Simulation summary

[PBEsol] Mg₂Se₄Si in No. 121: Hill shear modulus = 11.33 GPa, Hill-averaged Young's modulus = 30.09 GPa, C11 = 46.49 GPa, C12 = 18.30 GPa, C13 = 25.84 GPa
[PET-OMat-S (machine-learned potential)] MgAu2Sn in Fm-3m: Hill shear modulus = 5.23 GPa, Hill-averaged Young's modulus = 15.33 GPa, C11 = 77.89 GPa, C12 = 74.67 GPa, C44 = 10.87 GPa, νH = 0.466
[PBEsol] Ga₂TaZr₃ in No. 42: Hill shear modulus = 76.06 GPa, Hill-averaged Young's modulus = 192.0 GPa, ħω_p (directional average) = 3.729 eV, ρ0λ averaged over transport directions = 13.33 10⁻¹⁶ Ω m², νH = 0.262, polycrystalline longitudinal sound velocity = 5.190 km s⁻¹
[PET-MAD-S 1.6 (machine-learned potential)] TaNb3As2P2 in Cm: Hill shear modulus = 95.09 GPa, Hill-averaged Young's modulus = 238.3 GPa, maximum zone-centre phonon frequency ω_max of the modelled cell = 376.9 cm⁻¹, alloy formation enthalpy from the Cm parent compounds Nb₂AsP and Ta₂AsP = -0.519 meV/atom, νH = 0.253, polycrystalline longitudinal sound velocity = 5.874 km s⁻¹